DFT results

Task: estimate the r2SCAN+SOC result for Co1 Fe1 Sb2 Ti2 in P4̄m2, tetragonal.
Answer: orbital moments (spins along c, Fe) 0.048 μB and orbital moments (spins along a, Fe) 0.050 μB